First-principles data

HSE06 gives N on O's site with added H near the interface of amorphous Al2O3 on amorphous InGaZn4O7 (6.4 Å into the amorphous InGaZn4O7 from interface 1) (remark: one site in one model; includes a wider rearrangement of the stack; its depth differs with its charge; this method missed its lab check) a transition level above valence band of amorphous InGaZn4O7 (+3/0) of 1.32 eV.
LDA + Kubo-Greenwood on PBEsol geometries gives Co lattice sites left vacant at random in CoSi2 in Fm-3m, #225 (2.9 per 100 lattice sites, or 9% of the Co sites, atoms at rest, averaged over directions) (remark: not checked against measurements) a residual resistivity of 25.3 μΩ cm and a residual resistivity per defect concentration of 8.7 μΩ cm per % of sites.
HSE06 gives W on Mg's site in rutile MgF2 in P42/mnm (remark: spin-orbit coupling matters here, and is left out; less sure for a partly filled d or f shell; the host's gap may be too narrow) a transition level above valence band (+2/+1) of 3.76 eV, a transition level below conduction band (+2/+1) of 5.70 eV, a transition level above valence band (+1/0) of 7.81 eV and a transition level below conduction band (+1/0) of 1.66 eV.
rev-vdW-DF2 gives Al(C2H5)3* dissociation to Al(C2H5)2* and C2H5* on Al–Sc-terminated Al3Sc(111) with an adlayer of 16.4 Al atoms nm⁻² (1.16 nm² cell) (remark: this method missed its lab check on clean surfaces' barriers; the surface itself rearranges; an adsorbed state may be short-lived) an activation barrier from the adsorbed reactant of 0.26 eV.
ωB97X-D3(BJ) gives the reactant complex (RC) for TaF5 + (CH3)3CNH2 → Ta((CH3)3CNH)F4 + HF (protolysis, gas phase) (singlet) an entropy at 298 K and 1 bar relative to the separated reactants of -173.4 J/(mol K) and a total Hirshfeld charge on the first reactant's atoms of -0.30 e.
r2SCAN+rVV10 gives a single Ne atom on a pristine freestanding h-BN monolayer (in its physisorption well) a distance from the sheet's mid-plane of 2.96 Å, a Bader charge of Ne of -0.01 e, a shortest distance from the guest Ne to the sheet's B of 3.27 Å, a shortest distance from the guest Ne to the sheet's N of 3.24 Å, a largest displacement of an atom of the sheet of 0.01 Å and a net spin moment of 0.00 μB.
r2SCAN gives missing oxygen atom in amorphous In-Ga-Zn oxide with In, Ga and Zn in the atomic ratio 2:1:1 (171-atom sample no. 1) (remark: a learned potential made the glass; not checked against measurements; the RPA puts such levels lower in energy; corrected for the glass's own relaxation) a transition level below conduction band (+2/0, between each charge's most stable site) of -0.47 eV.
RPBE ΔSCF on r2SCAN+rVV10 geometries predicts that a C atom (bonded to 2 H, C and Ga, and to Ru of the surface) of intact adsorbed GaEt3 on bare, unpassivated (110) RuAl (coverage 1.00 per nm²) (remark: its lab check passed, but had no case like this; partly dissociated, with a bond stretched by over 18%; at best metastable, as a reacted form is lower) has a core-level C 1s binding energy (from the Fermi level, calibrated to one measured line) of 283.61 eV.
ωB97M-V//r2SCAN+rVV10 with a CCSD(T) cluster correction predicts that the etch step (*Ge)(*GeH)(*Si)SiH + HCl(g) → (*Ge)(*GeH)(*Si)SiCl + H2(g) (HCl replacing H) on Si0.5Ge0.5(100)(2×1) with one H per dimer atom (at a site where one Si atom starts bonded to H at 1.49, Si at 2.36, Ge at 2.40, Ge at 2.45 Å, 1.22 nm² cell) (remark: r2SCAN+rVV10 missed its lab check on barriers; one random arrangement of the alloy) has an activation barrier (from the adsorbed state) of 1.47 eV, a transition-state energy (relative to the separated reactants) of 1.29 eV, a reverse barrier (from the adsorbed products) of 2.12 eV and an overall barrier (largest rise from any state to a later one, desorption included) of 1.47 eV.
transition-state theory on r2SCAN+rVV10 predicts that the reaction MoCl5 → MoCl4* + Cl* at a full inhibitor layer of acetic acid (bound by AcOH + OH* → C2H3O2* + H2O; 3.9 per nm²), less one molecule per cell, on amorphous Ta2O5 with 4.7 OH per 100 Å² of surface (1.27 nm² cell, gas at 10 Pa) (remark: not checked against measurements; in the adsorbed product the ligand only bridges to the surface; one patch of a glass that a learned potential made; the product can fall back, so it assumes a further step that takes 1 s; the slab has a lower form; with estimated vibrations) has a log10 of the net rate per site in s⁻¹, ignoring competing reactions (250 °C) of -7.0, a log10 of the net rate per site in s⁻¹, ignoring competing reactions (400 °C) of -5.8 and a log10 of the net rate per site in s⁻¹, ignoring competing reactions (550 °C) of -7.0.
DD-RSH-CAM predicts that Si_i in α-GeTe (remark: this charge state isn't settled) has a distance from the Si atom to its nearest neighbour, Te (charge +1) of 2.49 Å, a distance from the Si atom to its nearest neighbour, Te (charge -1) of 2.45 Å and a distance from the Si atom to its nearest neighbour, Te (charge -2) of 2.44 Å.
PBEsol predicts that Ba-doped polar orthorhombic Hf0.5Zr0.5O2 (Pca2₁) with Ba on 3.12% of cation sites and charge-compensating vacancies on 1.56% of O sites ((111) film at +3% biaxial strain, one quasi-random Zr16Hf15BaO63 cell, single domain, axis 1 the long one and 3 along the polarization as counted from fluorite) (remark: not checked against measurements; functionals disagree widely) has a piezoelectric constant d33,f of a clamped film (along its normal) of -0.53 pm/V.
r2SCAN predicts that Ga on Al's site next to a vacancy of N in wurtzite AlN in P63mc (charge +1) (remark: such values missed their lab check, which had only other elements) has an initial-state Al 2p binding-energy shift from the perfect crystal (mean over 2 atoms 2.4 Å from the defect's centre) of 1.16 eV, an initial-state Al 2p binding-energy shift from the perfect crystal (one atom 2.5 Å from the defect's centre) of 1.16 eV, an initial-state Al 2p binding-energy shift from the perfect crystal (one atom 2.9 Å from the defect's centre) of 0.40 eV and an initial-state Al 2p binding-energy shift from the perfect crystal (one atom 3.3 Å from the defect's centre) of 0.37 eV.
r2SCAN ΔSCF on r2SCAN+rVV10 geometries gives a surface Al atom (bonded to 5 O, and to F of the adsorbate; 1.9 Å below the adsorbate-free surface's top heavy atom) beside intact adsorbed TiF4 on a-Al2O3 functionalized with OH at 7.2 groups/nm² (coverage 0.90 per nm²) (remark: its lab check passed, but had no case like this; one small patch, and a learned potential made the glass; the surface is metastable, as it has a lower form; partly dissociated, with a bond stretched by over 18%; a bond of the surface opens) a core-level Al 2p3/2 binding-energy shift (relative to the substrate's own line) of 0.53 eV, an initial-state part of the Al 2p3/2 shift (relative to the substrate's own line) of 0.34 eV and a final-state (screening) part of the Al 2p3/2 shift (relative to the substrate's own line) of 0.19 eV.
LDA predicts that a 60°-aligned MoS2 (bottom)/WS2 (top) heterobilayer with stacking order AbA-BaB (sites lettered from the bottom, anions in capitals, strained to a common lattice, doped by two symmetric gates, carriers at 300 K, atoms held fixed, steps are vacuum above minus below, each extrapolated to the plane midway between the outermost atoms) (remark: the same calculation in r2SCAN+rVV10 missed its lab check) has an electrostatic potential step with 3×10¹³ electrons per cm² of 116.1 mV.
ωB97M-V//ωB97X-D3(BJ) gives gaseous SnH2(thf) (name: dihydrido(tetrahydrofuran)tin) (remark: not checked against measurements) a vertical ionization energy of 7.70 eV, an adiabatic ionization energy (the cation is in loosely held pieces) of 6.69 eV, an adiabatic electron affinity (the anion is in loosely held pieces) of 0.73 eV and an anion vertical detachment energy (the anion is in loosely held pieces) of 1.39 eV.